With DFT (PBEsol), we obtain for tetragonal ordered Sr0.5Ca1.5Cu (space group P4mm) a volume of 29 Å³/atom. Calculations on rhombohedral Sc2ZnAl3 (space group R-3m) (-0.75% biaxial strain parallel to (0001)) with r2SCAN meta-GGA yield a strain normal to the (0001) plane of 0.315 %. With HSE06 hybrid DFT, we obtain for tetragonal V2RhGa (space group P4/mmm) (remark: doubtful) a mean Fermi velocity of 4.089 10⁵ m/s. Calculations on hexagonal Ti4SiC2As (space group P-6m2) with r2SCAN+SOC yield a computed band gap of 0.0 eV. Calculations on Eu2Cu2In (space group Immm) with r2SCAN meta-GGA yield a bulk modulus of 50 GPa. Calculations on δ-Pd2Al3 with r2SCAN meta-GGA yield a formation energy of -0.8 eV/atom. Calculations on trigonal BaLaAu2Zn2 (space group P-3m1) with HSE06 hybrid DFT yield a density of states within about 0.2 eV of the Fermi level of 0.521 states/eV per atom, a shear modulus (Hill average) of 13.39 GPa, a Young's modulus (Hill average) of 36.90 GPa, an elastic constant C11 of 82.55 GPa, an elastic constant C12 of 55.56 GPa and an elastic constant C13 of 32.72 GPa. Calculations on cubic Nb3Hg (space group Pm-3n) with DFT (PBEsol) yield a Poisson's ratio (Hill average) of 0.391, a longitudinal speed of sound in a polycrystal of 4.603 km/s, a transverse speed of sound in a polycrystal of 1.947 km/s and an elastic Debye temperature of 250.6 K. Calculations on hexagonal PdCu3 (space group P63/mmc) with BEEF-vdW yield a density of states within about 0.2 eV of the Fermi level of 0.320 states/eV per atom. With r2SCAN meta-GGA, we obtain for GaAlN2 (space group I-42d) (+2.4% biaxial strain in the (100) plane) an energy relative to the unstrained cell of 10.37 meV/atom and a mean in-plane stress, positive in tension of 6.277 GPa. With DFT-LDA, we obtain for tetragonal NaAgCdGeSe4 (space group I-4) (remark: doubtful: it includes the strain energy of another functional's geometry) an energy of mixing from Na2CdGeSe4 and Ag2CdGeSe4 in the I-4 structure of -5.804 meV/atom. With LDA+SOC, we obtain for orthorhombic ordered Hf1.5Zr0.5CN (space group Pmm2) a density of states within about 0.2 eV of the Fermi level of 0.195 states/eV per atom. Calculations on tetragonal Hf2CrIn (space group P4/mmm) (uniaxial strain ∥ [100]: +0.8%) with HSE06 hybrid DFT yield a computed band gap of 0.0 eV. Calculations on cubic NbIrCoAl (space group F-43m) with DFT (PBEsol) yield a volume of 14 Å³/atom. Calculations on monoclinic ZrMoS4 (space group Cm) with HISS (remark: doubtful) yield a computed smallest direct gap of 0.479 eV. With PET-MAD-S 1.6 (machine-learned potential), we obtain for monoclinic CsLiZrBr4Cl2 (space group C2) a lowest optical phonon at the zone centre (negative if imaginary) of 26.73 cm⁻¹.